First-principles data

formula & space group & functional & volume [Å3/atom] \\
\hline
Li4Ti5V3O16 & Cm & r2SCAN+U & 10.2 \\
BaP2Sn2 & R-3m & r2SCAN meta-GGA & 27.9 \\
Mg5Au2Cd4 & C2/m & r2SCAN meta-GGA & 19.8 \\
germanium ditelluride (GeTe2) & P-3m1 & vdW-DF3-opt2 & 27.6 \\